| Formula | Symmetry | System | Theory | Remark | Result |
|---|---|---|---|---|---|
| SnZnSi2O6 | R3, rhombohedral | - | HSE | - | E_onset (α = 10 μm⁻¹) 4.081 eV; reflectance (589 nm) 9.658 %; n at 589 nm 1.902; Im(ñ) at 589 nm 0.000; n at 193 nm 1.899; Im(ñ) at 193 nm 0.838 |
| C6H18Cr2N12 | R-3 | - | rVV10 | - | mean atomic volume 10.2 Å3/atom |
| Fe7Co3PdNi3 | P4mm, tetragonal | +1.8% shear strain between [001] and [100] | SevenNet-0 (machine-learned potential) | - | total energy per atom referenced to zero strain 0.789 meV/atom; shear stress σs 1.223 GPa |
| LuGaSn2 | P4/nmm, tetragonal | - | GGA-PBEsol | - | formation energy -0.41 eV atom⁻¹ |
| MoCoSi | P4/nmm, tetragonal | - | HSE | - | calculated Eg 0.00 eV |
| RuB | P-6m2, hexagonal | +0.8% uniaxial strain along [11-20] | AM05 | - | electronic DOS in a window of about ±0.2 eV centered on the Fermi energy 0.290 states/eV per atom; mean magnitude of the group velocity on the Fermi surface 6.396 10⁵ m/s |
| monoclinic CBr4 | C2/c | at 8 GPa | rev-vdW-DF2 | - | lowest optical-branch frequency at the BZ center (negative for an imaginary mode) 31.93 1/cm |
| SnTeS4 | P-1, triclinic | +0.5% biaxial strain in the (100) plane | r2SCAN+D3(BJ) | - | directional harmonic mean hole mass ⟨1/mh*⟩⁻¹ 0.962 mₑ; total energy per atom referenced to zero strain 0.565 meV/atom; average in-plane stress (σxx + σyy)/2 (tensile > 0) 0.388 GPa |
| KAuH2S2 | Pm, monoclinic | on the lattice of RbAuH2S2 | GGA-PBEsol | doubtful | directional harmonic mean hole mass ⟨1/mh*⟩⁻¹ 0.289 mₑ |
| CdSb2S4 | R-3m | - | vdW-DF-C09 | - | average electron effective mass 0.23 mₑ |
| SnBiAs2 | R3m | - | LDA | without LO-TO splitting | maximum zone-center phonon frequency (no LO-TO splitting) 185 1/cm |
| Sc2Co3Si | P6_3/mmc, hexagonal | - | r²SCAN | - | second-order elastic constant C44 65.93 GPa; Poisson's ratio (Voigt–Reuss–Hill average) 0.279; polycrystalline longitudinal sound velocity 6.807 km/s; transverse elastic wave velocity in the polycrystal 3.769 km/s; ΘD (elastic) 527.8 K |
| Ba4Se3 | R-3m, rhombohedral | - | HSE | - | ΘD (elastic) 157.5 K |
| Mg5ZnS4Te2 | P3m1, trigonal | - | GGA-PBEsol | - | second-order elastic constant C13 37.02 GPa; second-order elastic constant C33 77.50 GPa; second-order elastic constant C44 9.88 GPa; Poisson's ratio (Voigt–Reuss–Hill average) 0.373; polycrystalline longitudinal sound velocity 4.662 km/s; transverse elastic wave velocity in the polycrystal 2.098 km/s |
| Zr4SnC2Se | P-6m2, hexagonal | -1.5% biaxial strain in the (0001) plane | r²SCAN | - | cell parameter a 3.378 Å; unit-cell parameter c 13.75 Å; density 7.168 g/cm³; mean NN distance 2.469 Å; shortest Zr nearest-neighbour distance 2.310 Å; longest Zr–X distance (X = first-shell neighbor) 2.316 Å |
| SrTi3O7 | P2_1/m, monoclinic | +2% uniaxial strain along [100], other dimensions held | GW (G₀W₀@HSE06) | - | calculated minimum direct energy gap 5.085 eV |